Relaxed structures from a DFT study of these cases:
- the reaction Pd* + Cl* + Hhfac(g) → Pd(hfac)* + HCl(g) at a top Pd atom (originally bonded to 4 Cl) on α-PdCl2(110)
- the reaction Pd(hfac)* + Cl* → Pd vacancy + PdCl(hfac)(g) at a top Pd atom (originally bonded to 4 Cl) on α-PdCl2(110)
- the reaction Pd* + 2 Cl* → Pd vacancy + PdCl2(g) at a top Pd atom (originally bonded to 4 Cl) on α-PdCl2(110)
- the reaction Pd* + 2 Cl* + Hhfac(g) → Pd vacancy + PdCl(hfac)(g) + HCl(g) at a top Pd atom (originally bonded to 4 Cl) on α-PdCl2(110)
- the vacancy left by removing a top Pd atom (originally bonded to 4 Cl) and 2 Cl on α-PdCl2(110)
- the etch reaction PdCl2(s) + Hhfac(g) → PdCl(hfac)(g) + HCl(g) of bulk PdCl2 (Pnnm)
- a top Pd atom (originally bonded to 4 Cl) carrying 1 hfac (the surface has 1 Cl fewer) on α-PdCl2(110)

They can include metastable forms and reference structures, such as a clean host or a free molecule. Learned potentials proposed many of the starting structures, and made any amorphous part.

A slab (C5Cl47F6HO2Pd24), relaxed in r2SCAN+rVV10 with the first 20 atoms held:
85
Lattice="13.2985 0 0 6.4494 11.6299 0 0 0 30" pbc="T T F"
Cl 9.604 1.729 6
Cl 7.892 4.637 6
Cl 6.179 7.544 6
Cl 17.766 10.452 6
Cl 6.134 1.641 6.928
Cl 4.422 4.548 6.93
Cl 16.008 7.456 6.928
Cl 14.296 10.364 6.93
Pd 11.44 0.853 7.105
Pd 3.921 2.296 7.088
Pd 9.727 3.76 7.105
Pd 15.507 5.203 7.088
Pd 8.015 6.668 7.105
Pd 13.795 8.111 7.088
Pd 6.303 9.575 7.104
Pd 12.083 11.018 7.088
Cl 3.413 0.039 7.16
Cl 1.701 2.946 7.162
Cl 13.287 5.854 7.16
Cl 11.575 8.761 7.162
Cl 11.599 2.905 8.154
Cl 9.886 5.811 8.157
Cl 8.172 8.719 8.158
Cl 6.464 11.626 8.153
Cl 8.56 1.117 9.539
Cl 6.855 4.03 9.544
Cl 5.143 6.928 9.548
Cl 16.726 9.835 9.537
Cl 3.392 3.943 10.383
Cl 13.265 9.757 10.414
Cl 5.104 1.04 10.465
Pd 2.886 1.689 10.548
Pd 14.475 4.594 10.55
Cl 14.981 6.849 10.463
Pd 10.437 0.261 10.593
Pd 8.727 3.169 10.6
Pd 7.017 6.078 10.611
Pd 12.763 7.503 10.561
Pd 5.301 8.983 10.602
Pd 11.05 10.413 10.564
Cl 13.963 2.337 10.664
Cl 12.262 5.249 10.739
Cl 10.545 8.156 10.681
Cl 8.836 11.066 10.74
Cl 10.589 2.304 11.667
Cl 8.88 5.211 11.683
Cl 7.156 8.125 11.69
Cl 18.75 11.034 11.665
Cl 7.557 0.521 12.979
Cl 5.991 3.512 13.01
Cl 4.258 6.408 13.006
Cl 15.731 9.248 12.98
Cl 2.264 3.277 13.714
Cl 12.027 9.027 13.873
Cl 3.886 0.351 13.966
Cl 13.789 6.115 13.965
Pd 1.734 1.092 14.247
Pd 13.394 3.874 14.246
Pd 11.58 6.776 14.201
Pd 9.842 9.728 14.201
Cl 9.377 7.467 14.461
Pd 14.656 10.574 14.544
O 13.087 1.819 14.583
Pd 6.573 1.898 14.559
Cl 11.19 4.526 14.643
Pd 4.92 4.84 14.575
Pd 16.443 7.711 14.558
Cl 7.685 10.478 14.645
F 10.337 1.459 14.714
F 17.885 11.222 14.718
C 11.182 0.701 15.428
C 12.475 1.46 15.705
Cl 7.141 0.276 16.113
Cl 5.6 3.278 16.142
Cl 3.861 6.179 16.138
Cl 15.316 9.003 16.114
F 10.557 0.335 16.552
O 14.872 2.866 16.621
C 12.849 1.678 16.988
C 14.051 2.384 17.375
H 12.205 1.3 17.769
C 14.26 2.505 18.904
F 2.073 3.161 19.197
F 1.024 1.281 19.461
F 13.218 3.151 19.46

A slab (C5Cl47F6HO2Pd24), relaxed in r2SCAN+rVV10 with the first 20 atoms held:
85
Lattice="13.2985 0 0 6.4494 11.6299 0 0 0 30" pbc="T T F"
Cl 9.604 1.729 6
Cl 7.892 4.637 6
Cl 6.179 7.544 6
Cl 17.766 10.452 6
Cl 6.134 1.641 6.928
Cl 4.422 4.548 6.93
Cl 16.008 7.456 6.928
Cl 14.296 10.364 6.93
Pd 11.44 0.853 7.105
Pd 3.921 2.296 7.088
Pd 9.727 3.76 7.105
Pd 15.507 5.203 7.088
Pd 8.015 6.668 7.105
Pd 13.795 8.111 7.088
Pd 6.303 9.575 7.104
Pd 12.083 11.018 7.088
Cl 3.413 0.039 7.16
Cl 1.701 2.946 7.162
Cl 13.287 5.854 7.16
Cl 11.575 8.761 7.162
Cl 0.012 0.001 8.157
Cl 11.602 2.901 8.157
Cl 9.876 5.809 8.168
Cl 8.167 8.711 8.168
Cl 8.548 1.123 9.489
Cl 6.833 4.021 9.539
Cl 5.129 6.914 9.539
Cl 16.725 9.819 9.489
Cl 5.083 1.031 10.305
Cl 14.964 6.835 10.305
Cl 13.263 9.757 10.53
Pd 10.404 0.241 10.561
Pd 2.886 1.69 10.635
Pd 8.694 3.15 10.603
Cl 3.394 3.944 10.638
Pd 14.474 4.594 10.635
Cl 12.252 5.24 10.603
Pd 6.975 6.053 10.635
Pd 12.757 7.498 10.559
Pd 5.27 8.964 10.603
Pd 11.043 10.409 10.558
Cl 8.822 11.063 10.602
Cl 10.555 8.162 10.852
Cl 14.004 2.362 11.034
Cl 10.562 2.272 11.651
Cl 8.828 5.179 11.722
Cl 7.11 8.097 11.722
Cl 18.706 11.024 11.651
Cl 7.532 0.503 12.926
Cl 15.689 9.233 12.926
Cl 5.767 3.372 12.982
Cl 4.044 6.298 12.981
Cl 4.201 0.152 13.669
Cl 13.769 6.489 13.67
Pd 15.797 11.249 14.046
Pd 7.609 2.505 14.075
Cl 11.388 4.496 14.097
Pd 5.842 5.387 14.117
Pd 17.477 8.329 14.074
Cl 7.753 10.665 14.098
Pd 11.571 6.833 14.185
Pd 9.886 9.692 14.185
Cl 12.075 9.056 14.428
Pd 2.331 1.055 14.612
Pd 13.653 4.415 14.612
Cl 9.364 7.459 14.657
O 3.514 2.595 15.14
O 15.573 4.702 15.138
Cl 9.428 1.62 15.203
Cl 17.585 10.35 15.202
Cl 7.612 4.47 15.3
Cl 5.9 7.38 15.299
Cl 13.71 2.188 15.4
C 3.95 2.893 16.281
C 2.747 4.939 16.28
F 5.753 1.372 16.394
F 15.588 7.252 16.392
C 3.759 4.158 16.845
C 4.685 1.805 17.079
C 15.448 6.109 17.077
F 3.874 0.754 17.28
F 14.136 5.909 17.278
H 4.227 4.434 17.776
F 5.105 2.242 18.269
F 16.034 6.265 18.268

A slab (C5Cl47F6HO2Pd24), relaxed in r2SCAN+rVV10 with the first 20 atoms held:
85
Lattice="13.2985 0 0 6.4494 11.6299 0 0 0 30" pbc="T T F"
Cl 9.604 1.729 6
Cl 7.892 4.637 6
Cl 6.179 7.544 6
Cl 17.766 10.452 6
Cl 6.134 1.641 6.928
Cl 4.422 4.548 6.93
Cl 16.008 7.456 6.928
Cl 14.296 10.364 6.93
Pd 11.44 0.853 7.105
Pd 3.921 2.296 7.088
Pd 9.727 3.76 7.105
Pd 15.507 5.203 7.088
Pd 8.015 6.668 7.105
Pd 13.795 8.111 7.088
Pd 6.303 9.575 7.104
Pd 12.083 11.018 7.088
Cl 3.413 0.039 7.16
Cl 1.701 2.946 7.162
Cl 13.287 5.854 7.16
Cl 11.575 8.761 7.162
Cl 0.017 0.002 8.153
Cl 11.597 2.909 8.166
Cl 9.876 5.798 8.181
Cl 8.161 8.713 8.171
Cl 8.548 1.094 9.486
Cl 6.804 3.979 9.539
Cl 5.091 6.896 9.53
Cl 16.745 9.799 9.457
Cl 13.246 9.785 10.206
Cl 5.061 1.059 10.39
Cl 3.33 3.957 10.353
Pd 10.415 0.215 10.547
Pd 11.034 10.432 10.504
Pd 2.848 1.71 10.604
Pd 8.662 3.111 10.618
Pd 6.935 6.019 10.625
Cl 15.018 6.905 10.646
Cl 10.552 8.168 10.62
Pd 5.268 8.94 10.595
Pd 12.801 7.573 10.665
Cl 8.823 11.076 10.79
Cl 13.946 2.408 10.881
Pd 14.499 4.667 10.876
Cl 12.355 5.432 11.467
Cl 18.736 11.001 11.638
Cl 10.536 2.225 11.652
Cl 8.75 5.144 11.738
Cl 7.086 8.051 11.734
Cl 15.844 9.085 12.899
Cl 7.638 0.303 12.958
Cl 5.825 3.147 13.039
Cl 4.064 6.055 13.063
Pd 11.588 6.349 13.573
Cl 12.439 8.583 13.644
Cl 10.751 11.552 13.825
Cl 2.497 2.85 13.942
Cl 10.922 4.262 14.043
Pd 7.676 2.293 14.138
Pd 17.563 8.111 14.107
Pd 15.914 11.061 14.078
Pd 5.878 5.153 14.188
Pd 2.118 0.579 14.255
Pd 10.352 9.317 14.321
Cl 13.244 1.211 14.676
Cl 8.175 9.984 14.762
Cl 10.078 7.168 15.103
Cl 17.705 10.132 15.217
Cl 9.498 1.412 15.266
Pd 14.016 3.268 15.365
Cl 7.629 4.244 15.379
Cl 5.956 7.146 15.354
F 14.857 7.879 15.674
O 14.775 5.045 15.836
O 12.488 3.403 16.63
C 14.165 5.834 16.614
C 14.923 7.157 16.805
F 16.21 6.926 17.073
C 12.224 4.476 17.23
C 12.951 5.665 17.266
F 10.054 3.575 17.554
F 14.415 7.898 17.793
H 12.571 6.479 17.862
C 10.953 4.391 18.094
F 10.389 5.594 18.257
F 11.275 3.919 19.31

A slab (C5Cl47F6HO2Pd24), relaxed in r2SCAN+rVV10 with the first 20 atoms held:
85
Lattice="13.2985 0 0 6.4494 11.6299 0 0 0 30" pbc="T T F"
Cl 9.604 1.729 6
Cl 7.892 4.637 6
Cl 6.179 7.544 6
Cl 17.766 10.452 6
Cl 6.134 1.641 6.928
Cl 4.422 4.548 6.93
Cl 16.008 7.456 6.928
Cl 14.296 10.364 6.93
Pd 11.44 0.853 7.105
Pd 3.921 2.296 7.088
Pd 9.727 3.76 7.105
Pd 15.507 5.203 7.088
Pd 8.015 6.668 7.105
Pd 13.795 8.111 7.088
Pd 6.303 9.575 7.104
Pd 12.083 11.018 7.088
Cl 3.413 0.039 7.16
Cl 1.701 2.946 7.162
Cl 13.287 5.854 7.16
Cl 11.575 8.761 7.162
Cl 0.042 0.011 8.116
Cl 11.586 2.902 8.171
Cl 9.883 5.806 8.166
Cl 8.158 8.71 8.178
Cl 16.789 9.865 9.404
Cl 8.504 1.066 9.55
Cl 6.821 4.011 9.501
Cl 5.066 6.883 9.584
Cl 3.381 3.944 10.336
Cl 13.266 9.746 10.393
Pd 10.429 0.251 10.544
Cl 5.107 1.04 10.508
Pd 2.886 1.692 10.547
Cl 13.967 2.351 10.569
Pd 8.658 3.125 10.597
Pd 14.477 4.604 10.62
Pd 6.95 6.033 10.621
Cl 14.98 6.86 10.63
Pd 5.286 8.967 10.563
Pd 11.056 10.411 10.585
Pd 12.763 7.503 10.656
Cl 10.543 8.157 10.67
Cl 8.847 11.067 10.763
Cl 12.283 5.26 10.981
Cl 18.813 11.059 11.522
Cl 10.497 2.263 11.697
Cl 8.833 5.171 11.661
Cl 7.072 8.061 11.737
Cl 15.846 9.35 12.746
Cl 5.748 3.41 12.988
Cl 7.41 0.44 13.076
Cl 3.914 6.266 13.142
Cl 2.292 3.351 13.754
Cl 12.945 1.77 13.913
Pd 1.861 1.076 14.016
Pd 17.527 8.384 14.017
Cl 12.294 9 13.975
Pd 15.829 11.29 14.003
Cl 4.083 0.39 14.128
Pd 7.56 2.504 14.112
Pd 5.818 5.415 14.142
Cl 9.665 7.451 14.137
Pd 10.09 9.734 14.099
Cl 7.884 10.435 14.311
Pd 13.401 3.959 14.398
Pd 11.817 6.766 14.528
Cl 11.226 4.571 14.896
O 13.751 5.926 15.017
Cl 17.766 10.476 14.978
Cl 7.695 4.551 15.186
Cl 9.328 1.583 15.292
Cl 5.862 7.4 15.336
F 14.792 8.446 15.403
C 14.497 6.187 16.07
C 14.496 7.668 16.452
F 4.37 3.778 16.593
O 14.393 3.15 16.655
C 15.281 5.363 16.813
C 15.305 3.919 16.885
F 13.267 8.011 16.885
F 3.359 2.014 17.347
C 3.36 3.339 17.374
F 15.36 7.957 17.424
H 15.984 5.864 17.466
F 3.621 3.744 18.631

A slab (C5Cl47F6HO2Pd24), relaxed in r2SCAN+rVV10 with the first 20 atoms held:
85
Lattice="13.2985 0 0 6.4494 11.6299 0 0 0 30" pbc="T T F"
Cl 9.604 1.729 6
Cl 7.892 4.637 6
Cl 6.179 7.544 6
Cl 17.766 10.452 6
Cl 6.134 1.641 6.928
Cl 4.422 4.548 6.93
Cl 16.008 7.456 6.928
Cl 14.296 10.364 6.93
Pd 11.44 0.853 7.105
Pd 3.921 2.296 7.088
Pd 9.727 3.76 7.105
Pd 15.507 5.203 7.088
Pd 8.015 6.668 7.105
Pd 13.795 8.111 7.088
Pd 6.303 9.575 7.104
Pd 12.083 11.018 7.088
Cl 3.413 0.039 7.16
Cl 1.701 2.946 7.162
Cl 13.287 5.854 7.16
Cl 11.575 8.761 7.162
Cl 0.024 0.007 8.139
Cl 11.591 2.896 8.17
Cl 9.888 5.814 8.152
Cl 8.166 8.712 8.167
Cl 6.863 4.024 9.516
Cl 16.749 9.844 9.486
Cl 8.534 1.097 9.565
Cl 5.103 6.906 9.559
Cl 5.093 1.043 10.359
Cl 14.969 6.852 10.363
Cl 13.269 9.761 10.471
Pd 11.049 10.418 10.545
Pd 10.433 0.251 10.584
Pd 2.884 1.692 10.598
Pd 8.712 3.157 10.608
Cl 3.394 3.946 10.586
Pd 14.475 4.601 10.602
Cl 12.251 5.247 10.63
Pd 6.993 6.066 10.6
Pd 12.757 7.506 10.55
Pd 5.297 8.973 10.58
Cl 8.827 11.061 10.624
Cl 10.547 8.168 10.766
Cl 13.982 2.356 10.888
Cl 8.87 5.222 11.65
Cl 18.792 11.043 11.591
Cl 10.544 2.266 11.717
Cl 7.118 8.097 11.716
Cl 7.542 0.577 12.982
Cl 5.967 3.556 13.01
Cl 4.139 6.389 12.993
Cl 15.818 9.351 12.984
Cl 3.874 0.349 13.703
Cl 13.857 6.09 13.755
Cl 12.223 9.121 13.944
Pd 11.692 6.87 14.111
Cl 11.04 4.676 14.205
Pd 13.227 3.934 14.278
Pd 10.017 9.755 14.294
Cl 2.128 3.181 14.352
F 17.932 11.243 14.535
Pd 6.607 1.976 14.57
Pd 4.907 4.889 14.574
Pd 16.494 7.798 14.563
Pd 14.755 10.691 14.554
O 12.392 2.159 14.692
Cl 9.574 7.536 14.709
Pd 1.932 0.948 14.926
Cl 7.899 10.307 14.994
C 12.754 1.342 15.567
C 11.757 0.17 15.71
Cl 7.235 0.384 16.129
Cl 3.862 6.239 16.14
Cl 15.546 9.199 16.142
F 10.624 0.682 16.217
Cl 5.687 3.389 16.158
C 13.866 1.408 16.462
F 18.64 10.852 16.544
O 13.691 3.743 16.99
H 0.665 0.551 17.123
C 14.251 2.684 17.112
F 3.024 1.633 17.732
C 2.134 2.565 18.113
F 2.763 3.722 18.25
F 1.644 2.193 19.309

A molecule (C5ClF6HO2Pd), relaxed in r2SCAN+rVV10:
16
C5ClF6HO2Pd
Pd -0.926 0.104 2.469
Cl -2.824 0.201 3.608
O -1.769 0.081 0.702
C -1.073 0.025 -0.355
C -1.979 0.019 -1.601
F -1.27 -0.044 -2.734
F -2.797 -1.035 -1.563
F -2.718 1.13 -1.632
C 0.303 -0.027 -0.523
C 1.198 -0.025 0.547
C 2.707 -0.082 0.264
F 3.24 -1.159 0.848
F 3.304 1.005 0.762
F 2.974 -0.143 -1.045
O 0.935 0.021 1.777
H 0.696 -0.071 -1.525
